{"compound": "HfZr", "space_group": "P-6m2", "system": "(10-13) surface", "method": "r²SCAN", "surface energy [J/m2]": 1.99}
{"compound": "Zr2Rh5Ga", "space_group": "Pbam", "method": "r²SCAN", "adsorption energy of H by r2SCAN [eV]": -1.00, "adsorption energy of OH by r2SCAN [eV]": -1.447, "adsorption energy of H less that of OH by r2SCAN [eV]": 0.45}
{"compound": "CdBiO3", "space_group": "#146", "method": "HSE", "calculated band gap [eV]": 1.80}
{"compound": "Ag3BiSe3", "space_group": "R3c", "system": "neutral Ag vacancy", "method": "r2SCAN+rVV10", "change of the net moment by a vacancy [μB]": 0.00}
{"compound": "AuCu3-type YSn3", "space_group": "Pm-3m", "system": "(111) surface", "method": "r²SCAN", "surface energy [J/m2]": 0.44}
{"compound": "Sn16In31CoSe16", "space_group": "#3", "system": "(100) face", "method": "r2SCAN+rVV10", "surface energy [J/m2]": 0.61}
{"compound": "Cd2Mg2TeSe3", "space_group": "#5", "system": "As_Se", "method": "r2SCAN+rVV10, against HSE06's band edges", "defect's acceptor level, above the valence-band top [eV]": 1.15, "defect's deepest level, from the nearer band edge [eV]": 1.15, "peak of the defect's emission [eV]": 0.86, "defect's classical barrier to capture [eV]": 0.49}
{"compound": "CdAg2GeTeSe3", "space_group": "#1", "method": "HSE", "calculated least direct gap [eV]": 1.19}
{"compound": "Cd2Hg2MgTe5", "space_group": "#119", "system": "K_i", "method": "r2SCAN+rVV10", "volume that one added K atom takes up [Å³]": 28.6, "change of the cell's net moment with one K atom added [μB]": 0.00}
{"compound": "bcc Fe", "space_group": "Im-3m", "system": "(110) surface", "method": "RPBE", "adsorption energy of C by RPBE [eV]": 1.30, "adsorption energy of O by RPBE [eV]": -0.75, "adsorption energy of C less that of O by RPBE [eV]": 2.047}
{"compound": "ferroelectric LiNbO3", "space_group": "R3c", "lab value": "shear modulus = 66.2 GPa (trigonal, single crystal, 293 K, Hill average of single-crystal constants, adiabatic, resonance), Young's modulus = 170 GPa", "method": "r²SCAN", "shear modulus [GPa]": 67, "Young's modulus [GPa]": 168}
{"compound": "normal spinel Ga2MgO4", "method": "G0W0 with spin-orbit coupling", "calculated band gap [eV]": 6.00}
{"compound": "FeMnP2", "space_group": "#26", "method": "r²SCAN", "largest atomic moment [μB]": 2.03, "magnetisation [T]": 0.00, "size of the spin polarisation at Fermi level [%]": 0.00, "lead of parallel spins over the best other order [meV per magnetic atom]": -63}
{"compound": "In2Au2Sr", "space_group": "#62", "system": "neutral V_Au, Au-rich conditions", "method": "r²SCAN", "formation energy [eV]": 1.00}
{"compound": "GaLaO3", "space_group": "#221", "method": "r²SCAN", "shear modulus [GPa]": 116, "Young's modulus [GPa]": 291}
{"compound": "Pt5Pr", "space_group": "#191", "method": "r2SCAN+rVV10", "remark": "4f levels left out", "calculated band gap [eV]": 0.00}
{"compound": "Pb3Ti2O7", "space_group": "Cmc21", "method": "r2SCAN+rVV10", "volume [Å³/atom]": 13.6}
{"compound": "eta′-Sn5Cu6", "method": "r²SCAN", "net magnetic moment [μB/atom]": 0.00}
{"compound": "Sn8TiHf7O32", "space_group": "#69", "system": "(010) face", "method": "r²SCAN", "surface energy [J/m2]": 1.22}
{"compound": "Cs3RbEu4Mo8O32", "space_group": "C2", "method": "r²SCAN", "bulk modulus [GPa]": 39}
{"compound": "CuHg2GaTe4", "space_group": "I-42m", "method": "r2SCAN+rVV10", "density [g/cm³]": 7.07, "energy above competing phases [meV/atom]": 13, "cohesive energy [eV/atom]": 2.54}
{"compound": "Al2ZnAg", "space_group": "#166", "system": "(10-11) face", "method": "r²SCAN", "work function [eV]": 4.31}
{"compound": "Cu3Pd2La3", "space_group": "#189", "method": "r2SCAN+rVV10", "density [g/cm³]": 7.90, "energy above competing phases [meV/atom]": 99, "cohesive energy [eV/atom]": 4.63, "states at Fermi level [per eV per atom]": 0.55}
{"compound": "SnNa3Sb3", "space_group": "#14", "method": "r2SCAN+rVV10", "density [g/cm³]": 3.90, "energy above competing phases [meV/atom]": 74, "cohesive energy [eV/atom]": 2.49}